DFT results

Compound & Space group & Case & Functional & Remark & Result \\
\hline
SiGe2N4 & P21/m & (010) surface, 6.0 Å film & r2SCAN & - & specific surface energy 2.40 J m⁻² \\
monoclinic Ta5Al & P2/m & - & r2SCAN & - & lattice parameter along the a axis 4.519 Å; lattice constant b 3.449 Å; c 7.169 Å; ρ 14.59 g/cm³; nearest-neighbor distance averaged over all atoms 2.816 Å; average distance between Al and its 14 nearest neighbours 3.024 Å \\
tetragonal Sc4Pd5Ag(110) surface & P4/mmm & 9.3 Å thick layer & r2SCAN & doubtful & density of states N(E) averaged over approximately EF ± 0.2 eV 0.491 states/eV per atom \\
tetragonal CoPtCu(100) surface & I4mm & 4.0 Å thick layer & PBEsol+SOC & - & density of states N(E) averaged over approximately EF ± 0.2 eV 1.120 states/eV per atom; maximum local spin moment 1.925 μ_B; maximum absolute m_orb over all atomic sites 0.130 μ_B \\
hexagonal CaAlAsO(11-20) surface & P6_3mc & 7.8 Å thick layer & HSE06 & - & IP 5.16 eV \\
TiCuSb & I4/mmm & (001) surface, 13.4 Å film & HSE06 & doubtful: it includes the strain energy of another functional's geometry & specific surface energy 0.88 J m⁻² \\
orthorhombic TiTaAl4 & Cmcm & neutral H in an interstitial position, vs. pure elements, 36 atoms/cell & PET-MAD-S 1.6 (machine-learned potential) & - & formation enthalpy 0.49 eV \\
YLuSc2InN5 & C2 & - & MACE-MPA-0 (machine-learned potential) & - & volume per atom 12.8 Å3/atom \\
orthorhombic Sn2Ge3C(100) surface & Imm2 & 7.8 Å thick layer & HSE06 & - & computed electronic band gap 0.56 eV \\
trigonal Mg2SeI2 & P-3m1 & atomically thin sheet, 1 layer thick & rVV10 & - & computed electronic band gap 2.50 eV \\
orthorhombic Sc4AsS2 & Cmcm & - & r2SCAN & - & volume per atom 19.3 Å3/atom \\
orthorhombic Zr2ZnAl(010) surface & Amm2 & 6.7 Å thick layer & LDA & - & computed electronic band gap 0.00 eV \\
NaGeSb & P63mc & (10-10) surface, 7.0 Å film & PBEsol & - & IP 3.80 eV \\
rhombohedral Al7P4As3 & R3 & - & r2SCAN & - & c33 169.8 GPa; c44 43.47 GPa; Poisson's ratio from the Hill-averaged bulk and shear moduli 0.257; HV (empirical estimate) 7.422 GPa; speed of sound (longitudinal, polycrystalline) 7.110 km/s; transverse sound velocity vt of the polycrystalline aggregate 4.067 km/s \\
cubic ScNi4Au & F-43m & - & SCAN+rVV10 & - & density of states N(E) averaged over approximately EF ± 0.4 eV 0.927 states/eV per atom \\
tetragonal Ti3Ta2NbRu6 & P4mm & - & r2SCAN & - & density of states N(E) averaged over approximately EF ± 0.4 eV 0.976 states/eV per atom \\
trigonal InGa2Al3P6 & P3m1 & neutral missing P atom (next to 3 Al and 1 Ga), vs. pure elements, 48 atoms/cell & r2SCAN & - & formation enthalpy 4.37 eV \\
orthorhombic Cu2GeSe2Te(010) surface & Imm2 & 11.9 Å thick layer & r2SCAN & doubtful: the gap is so narrow that the bands may be crossed or inverted & computed electronic band gap 0.10 eV \\
Sc2Bi2Sb2Te9 & - & neutral missing Te atom (site 3 of 9) in a sheet, vs. pure elements, 30 atoms/cell & PET-MAD-S 1.6 (machine-learned potential) & - & formation enthalpy 1.88 eV \\
MnCrF5 & C2/c & - & PBEsol+DMFT & - & largest screened d-shell local moment in the paramagnetic phase 4.911 μ_B; max. instantaneous d moment 4.919 μ_B \\
orthorhombic BaCu3O4 & Cmmm & W dopant on a Cu site (site 1 of 2), sublattice concentration 1/12 & r2SCAN & - & lattice parameter along the a axis 5.599 Å; lattice constant b 11.05 Å; c 3.990 Å; average distance from the dopant site to its 4 nearest neighbors 1.881 Å; relative change in mean atomic volume 3.276 % \\
monoclinic ordered Sn0.3125Ge0.6875 & Cm & P dopant on a Sn site (site 1 of 5), sublattice concentration 1/15 & r2SCAN & - & lattice parameter along the a axis 7.271 Å; lattice constant b 4.204 Å; c 27.71 Å; average distance from the dopant site to its 4 nearest neighbors 2.585 Å; relative change in mean atomic volume -0.961 % \\
monoclinic In5Ga2Sn4 & C2/m & neutral missing Sn atom (8-fold site), vs. pure elements, 33 atoms/cell & HSE06 & doubtful: it includes the strain energy of another functional's geometry & formation enthalpy 0.08 eV \\
Ta5Cr & Cmmm & neutral Ta vacancy (site 1 of 3), 24-atom cell & r2SCAN & - & density of states N(E) averaged over approximately EF ± 0.4 eV 1.167 states/eV per atom \\